First-principles data

ωB97M-V/SMD//B3LYP-D4 with 12 explicit outer waters run on aqueous equilibrium [Sc(H2O)7]³⁺ + Br⁻ ⇌ [ScBr(H2O)5]²⁺ + 2 H2O (remark: this method missed its lab check; the method's mean absolute error on like measurements is 2.5 log units; a species may have a lower form) finished: log10 of the binding constant at 25 °C = 0.3, standard Gibbs energy of reaction at 25 °C = -1.7 kJ/mol
ωB97M-V/SMD//B3LYP-D4 with no outer waters run on aqueous equilibrium [Cu(H2PO4)2(H2O)4] + H2PO4⁻ ⇌ [Cu(H2PO4)3(H2O)2]⁻ + 2 H2O, ligand, in any protonation state: phosphate (remark: this method missed its lab check; the method's mean absolute error on like measurements is 9.3 log units) finished: log10 of the binding constant at 25 °C = 5.2, standard Gibbs energy of reaction at 25 °C = -29.8 kJ/mol
ωB97M-V/SMD//B3LYP-D4 with 12 explicit outer waters plus a DLPNO-CCSD(T) correction found without them run on the aqueous equilibrium [Ir(H2O)6]³⁺ + C3H3N2⁻ ⇌ [Ir(C3H4N2)(OH)(H2O)4]²⁺ + H2O, ligand, in any protonation state: imidazole (remark: the same calculation in ωB97M-V/SMD missed its lab check; the method's mean absolute error on like measurements is 2.3 log units) finished: log10 of the binding constant at 25 °C = 26.7
PBE0-D3(BJ)/SMD//B3LYP-D4 with 12 explicit outer waters run on the aqueous equilibrium [ZnBr(H2O)5]⁺ + Br⁻ ⇌ [ZnBr2(H2O)2] + 3 H2O (remark: the same calculation in ωB97M-V/SMD missed its lab check; the method's mean absolute error on like measurements is 3.3 log units; a structure keeps a stray imaginary mode) finished: log10 of the binding constant at 25 °C = 4.4
PBE0-D3(BJ)/SMD//B3LYP-D4 with no outer waters run on C₅H₁₀NO₂S⁻ binding to [Fe(H₂O)₆]³⁺ in water (giving [Fe(C₅H₁₁NO₂S)(OH)(H₂O)₄]²⁺ + H₂O), ligand, in any protonation state: L-methioninate (remark: the same calculation in ωB97M-V/SMD missed its lab check; the method's mean absolute error on like measurements is 10.0 log units) finished: log10 of the binding constant at 25 °C = 25.1
PBE0-D3(BJ)/SMD//B3LYP-D4 with no outer waters run on ligand-exchange equilibrium [Fe(H₂O)₆]³⁺ + C₉H₆NO⁻ ⇄ [Fe(C₉H₆NO)(H₂O)₄]²⁺ + 2 H₂O in aqueous medium, ligand, in any protonation state: 8-hydroxyquinolinate (remark: the same calculation in ωB97M-V/SMD missed its lab check; the method's mean absolute error on like measurements is 10.0 log units; a ligand is largely a radical, so the oxidation state is only formal) finished: log10 of the binding constant at 25 °C = 32.5
r2SCAN-D4/SMD//B3LYP-D4 with 12 explicit outer waters run on formation of [Ag(C₂H₃O₂)₂(H₂O)]⁻ from [Ag(C₂H₃O₂)(H₂O)₂] and C₂H₃O₂⁻ in aqueous solution with release of H₂O, ligand, in any protonation state: acetate (remark: the same calculation in ωB97M-V/SMD missed its lab check; the method's mean absolute error on like measurements is 2.9 log units) finished: log10 of the binding constant at 25 °C = 0.2
ωB97M-V/SMD//B3LYP-D4 with no outer waters run on [Ga(H₂O)₆]^3+ + C₇H₄O₃^2- = [Ga(C₇H₄O₃)(H₂O)₄]^+ + 2 H₂O (aqueous), ligand, in any protonation state: salicylate (remark: this method missed its lab check; the method's mean absolute error on like measurements is 9.3 log units) finished: log10 of the binding constant at 25 °C = 34.5, standard Gibbs energy of reaction at 25 °C = -197.0 kJ/mol
ωB97M-V/C-PCM//B3LYP-D4 with no outer waters run on the aqueous equilibrium [Ni(H2O)6]²⁺ + C6H18N4 ⇌ [Ni(C6H18N4)(H2O)2]²⁺ + 4 H2O, ligand, in any protonation state: triethylenetetramine (remark: the same calculation in ωB97M-V/SMD missed its lab check) finished: log10 of the binding constant at 25 °C = 32.8
ωB97M-V/SMD//B3LYP-D4 with no outer waters run on the aqueous equilibrium [In(C2H8N2)2(H2O)2]³⁺ + C2H8N2 ⇌ [In(C2H8N2)3]³⁺ + 2 H2O, ligand, in any protonation state: ethylenediamine (remark: this method missed its lab check; the method's mean absolute error on like measurements is 9.3 log units) finished: log10 of the binding constant at 25 °C = 12.8, standard Gibbs energy of reaction at 25 °C = -73.1 kJ/mol
r2SCAN-D4/SMD//B3LYP-D4 with 12 explicit outer waters run on [Mn(H₂O)₆]^3+ + C₂O₄^2- = [Mn(C₂O₄)(H₂O)₄]^+ + 2 H₂O (aqueous), ligand, in any protonation state: oxalate (remark: the same calculation in ωB97M-V/SMD missed its lab check; the method's mean absolute error on like measurements is 2.9 log units) finished: log10 of the binding constant at 25 °C = 14.8
ωB97M-V/SMD//B3LYP-D4 with 12 explicit outer waters run on aqueous equilibrium [Pb(HO2)(H2O2)(OH)(H2O)] + HO2⁻ ⇌ [Pb(HO2)3]⁻ + 2 H2O, ligand, in any protonation state: peroxide (remark: this method missed its lab check; the method's mean absolute error on like measurements is 2.5 log units) finished: log10 of the binding constant at 25 °C = 2.1, standard Gibbs energy of reaction at 25 °C = -11.9 kJ/mol
ωB97M-V/C-PCM//B3LYP-D4 with no outer waters run on reaction [Sc(C₂O₄)(H₂O)₅]⁺ + C₂O₄²⁻ ⇌ [Sc(C₂O₄)₂(H₂O)₃]⁻ + 2 H₂O in aqueous solution, ligand, in any protonation state: oxalate (remark: the same calculation in ωB97M-V/SMD missed its lab check) finished: log10 of the binding constant at 25 °C = 24.1
ωB97M-V/SMD//B3LYP-D4 with 12 explicit outer waters plus a DLPNO-CCSD(T) correction found without them run on aqueous equilibrium [Sc(H2O)7]³⁺ + Cl⁻ ⇌ [ScCl(H2O)5]²⁺ + 2 H2O (remark: the same calculation in ωB97M-V/SMD missed its lab check; the method's mean absolute error on like measurements is 2.3 log units) finished: log10 of the binding constant at 25 °C = -0.4
LC-ωPBE-D3(BJ)/SMD//B3LYP-D4 with no outer waters run on ligand-exchange equilibrium [Ga(H₂O)₆]³⁺ + C₆H₈N₃O₂⁻ ⇄ [Ga(C₆H₈N₃O₂)(H₂O)₃]²⁺ + 3 H₂O in aqueous medium, ligand, in any protonation state: L-histidinate (remark: the same calculation in ωB97M-V/SMD missed its lab check; the method's mean absolute error on like measurements is 10.4 log units) finished: log10 of the binding constant at 25 °C = 33.4
ωB97M-V/C-PCM//B3LYP-D4 with no outer waters run on solution equilibrium [Co(C₂H₈N₂)(H₂O)₄]^3+ + C₂H₈N₂ <=> [Co(C₂H₈N₂)₂(H₂O)₂]^3+ + 2 H₂O with water as the solvent, ligand, in any protonation state: ethylenediamine (remark: the same calculation in ωB97M-V/SMD missed its lab check) finished: log10 of the binding constant at 25 °C = 28.8
r2SCAN-D4/SMD//B3LYP-D4 with no outer waters run on reaction [Sc(C₂H₅NO₂)(OH)(H₂O)₄]²⁺ + C₂H₄NO₂⁻ ⇌ [Sc(C₂H₄NO₂)₂(H₂O)₃]⁺ + 2 H₂O in aqueous solution, ligand, in any protonation state: glycinate (remark: the same calculation in ωB97M-V/SMD missed its lab check; the method's mean absolute error on like measurements is 10.1 log units) finished: log10 of the binding constant at 25 °C = 10.5
ωB97M-V/C-PCM//B3LYP-D4 with no outer waters run on displacement of H₂O from [Ce(H₂O)₈]³⁺ by CH₄N₂O to form [Ce(CH₄N₂O)(H₂O)₇]³⁺ in aqueous solution, ligand, in any protonation state: urea (remark: the same calculation in ωB97M-V/SMD missed its lab check) finished: log10 of the binding constant at 25 °C = 2.9
ωB97M-V/SMD//B3LYP-D4 with 12 explicit outer waters run on the aqueous equilibrium [Ti(H2O)6]³⁺ + C6H5O7³⁻ ⇌ [Ti(C6H6O7)(OH)(H2O)2] + 3 H2O, ligand, in any protonation state: citrate (remark: this method missed its lab check; the method's mean absolute error on like measurements is 2.5 log units) finished: log10 of the binding constant at 25 °C = 15.0, standard Gibbs energy of reaction at 25 °C = -85.9 kJ/mol
ωB97M-V/C-PCM//B3LYP-D4 with no outer waters run on the aqueous equilibrium [GeF(H2O)2]⁺ + F⁻ ⇌ [GeF2(H2O)] + H2O (remark: the same calculation in ωB97M-V/SMD missed its lab check) finished: log10 of the binding constant at 25 °C = 27.8
PBE0-D3(BJ)/SMD//B3LYP-D4 with 12 explicit outer waters run on C₇H₅N₂⁻ binding to [Ga(H₂O)₆]³⁺ in water (giving [Ga(C₇H₆N₂)(OH)(H₂O)₄]²⁺ + H₂O), ligand, in any protonation state: benzimidazole (remark: the same calculation in ωB97M-V/SMD missed its lab check; the method's mean absolute error on like measurements is 3.3 log units) finished: log10 of the binding constant at 25 °C = 14.4
r2SCAN-D4/SMD//B3LYP-D4 with no outer waters run on aqueous-phase ligand substitution [VO(H₂O)₅]²⁺ + C₃H₂O₄²⁻ → [VO(C₃H₂O₄)(H₂O)₃] + 2 H₂O, ligand, in any protonation state: malonate (remark: the same calculation in ωB97M-V/SMD missed its lab check; the method's mean absolute error on like measurements is 10.1 log units) finished: log10 of the binding constant at 25 °C = 24.1
PBE0-D3(BJ)/SMD//B3LYP-D4 with no outer waters run on [Mo(H₂O)₆]^3+ + C₃H₂O₄^2- = [Mo(C₃H₂O₄)(H₂O)₄]^+ + 2 H₂O (aqueous), ligand, in any protonation state: malonate (remark: the same calculation in ωB97M-V/SMD missed its lab check; the method's mean absolute error on like measurements is 10.0 log units) finished: log10 of the binding constant at 25 °C = 25.2
ωB97M-V/SMD//B3LYP-D4 with 12 explicit outer waters plus a DLPNO-CCSD(T) correction found without them run on reaction [Sn(C₃H₂O₄)(H₂O)₂] + C₃H₂O₄²⁻ ⇌ [Sn(C₃H₂O₄)₂]²⁻ + 2 H₂O in aqueous solution, ligand, in any protonation state: malonate (remark: the same calculation in ωB97M-V/SMD missed its lab check; the method's mean absolute error on like measurements is 2.3 log units) finished: log10 of the binding constant at 25 °C = 4.0